Simulation summary

compound; symmetry; system; theory; remark; result
CaSi10C10; P3m1; no spin; HSE; -; computed band gap 1.34 eV
RuCu7; Fm-3m; -; r²SCAN; -; enthalpy of formation 0.15 eV/atom
hexagonal Au2Cu3Ba; P6/mmm; -; r²SCAN; -; computed band gap 0.00 eV
tetragonal Ac2SrO4; I-42d; -; r²SCAN; without LO-TO splitting; highest-frequency Γ mode without LO–TO splitting 461 cm-1
orthorhombic HfBa2Te4; Pbam; (2 0 1) slab; r2SCAN+rVV10; -; ionization potential 4.36 eV
orthorhombic WCuBa2O6; Cmc2_1; -; r2SCAN+U; -; computed band gap 2.06 eV
rhombohedral VZrPbAgO6; R3m; -; DD-RSH-CAM with spin-orbit coupling; -; computed band gap 3.38 eV
rhombohedral Cu6NaKS4; R-3m; -; r2SCAN+rVV10; without LO-TO splitting; highest-frequency Γ mode without LO–TO splitting 447 cm-1
Ge4SeS3; P-1; -; HSE06 with spin-orbit coupling where it matters, over all directions; -; electron band mass 0.50 m0
NaCl-type InP; -; -; G0W0@r2SCAN; -; "τ_e at 2 eV (G₀W₀) 9.1 fs; G₀W₀ IMFP for 2 eV electrons 12.3 nm; G₀W₀ IMFP for 5 eV electrons 3.9 nm; hot-hole lifetime at 2 eV (G0W0) 3.5 fs; inelastic mean free path (IMFP) of 2 eV holes from G₀W₀ 3.5 nm"
rhombohedral Y3CaTe3I2; R3m; -; r2SCAN+rVV10; -; total magnetic moment per atom 0.00 μ_B/atom
PbCu3Ti2O7; P63/mcm; -; r²SCAN; -; "shear modulus 50 GPa; modulus of elasticity in tension 134 GPa"
monoclinic Ga2Sr3P4; C2/c; -; Boltzmann equation in the hybrid HSE06; -; "HSE06 BTE fraction of phonon thermal conductivity arising from intermode tunneling at 300 K 8.10 %; ratio of maximum to minimum directional lattice thermal conductivity at 300 K from the Boltzmann transport equation with HSE06 1.28; lattice contribution to the thermal conductivity at 300 K, minimized over direction (Boltzmann equation, HSE06 hybrid functional) 1.90 W/mK; mean relative phonon linewidth at 300 K (BTE, HSE06) 1.77 %; average lattice thermal conductivity at 300 K (HSE06) 2.2 W/mK"
tetragonal Dy5S4F7; I4/mmm; -; r2SCAN+rVV10; -; enthalpy of formation -3.66 eV/atom
rhombohedral B6N; R-3m; -; r²SCAN; -; computed band gap 0.22 eV
orthorhombic AuPdAgSiSe4; Iba2; -; rev-vdW-DF2; -; enthalpy of formation -0.24 eV/atom